Formula  Symmetry  Case  Functional  Remark  Result
rhombohedral barium nitride hydride  R-3m  O_N  DD-RSH-CAM  further charges may be stable  (+/0) donor level above the valence band 2.41 eV; (+/0) donor level below the conduction band 0.00 eV
tetragonal Nd10Au3As8O10(213) slab  I4/m  top layer As, then Au  DFT (r2SCAN)  -  E_vac − EF 3.9 eV
monoclinic C10H12Br4N2Pb(010) slab  C2/m  top layer half a plane of Br, then 4 H  r2SCAN+rVV10  -  direction-averaged surface stress (tensile positive) -0.1 N/m
marcasite-type osmium ditelluride  -  Br_Te, at the allowed chemical potentials that minimize its formation energy  r2SCAN with HSE06 band edges  -  formation energy (EF = Eg/2) 2.16 eV
orthorhombic LiLa4CuO8(010) slab  Cmmm  top layer O, then O and 2 La, from the bulk band edges  hybrid DFT (HSE06)  -  electron affinity χ 3.1 eV
tetragonal In2TeSe4  I4/m  V_In  r2SCAN+rVV10 with HSE06 band edges  -  unpaired-spin count for q = +1 0.00; unpaired-spin count for q = 0 1; unpaired-spin count for q = -1 2
tetragonal Be2SeS  I-42d  N_S  hybrid DFT (HSE06)  further charges may be stable  (0/−) acceptor level above the valence band 0.14 eV; (0/−) acceptor level below the conduction band 3.56 eV
CsCN7  P212121  (110) surface, ending in N over N (out of CsN), 2 N (out of CN4), 2 N (out of 3 N), C, CsN, N (out of 3 N), CN2 (out of CN4), Cs (out of CsN), N and N  DFT (r2SCAN)  -  surface energy γ 0.1 J/m^2
orthorhombic CoGeTe(010) slab  Pbca  top layer Ge, then Co  DFT (r2SCAN)  -  surface energy γ 0.9 J/m^2
orthorhombic gadolinium scandate  -  Gd and Sc on each other's sites, charge: 0  DFT (r2SCAN)  -  antisite pair formation energy (nearby sites) 1.75 eV
tetragonal barium bismuth niobate  I4/mmm  -  DFT (r2SCAN)  -  calculated spin-orbit-corrected direct band-gap energy 2.22 eV
orthorhombic ruthenium sesquisilicide(010) slab  -  top layer Ru, then 2 Si and Ru, from the bulk band edges  hybrid DFT (HSE06)  -  electron affinity χ 3.8 eV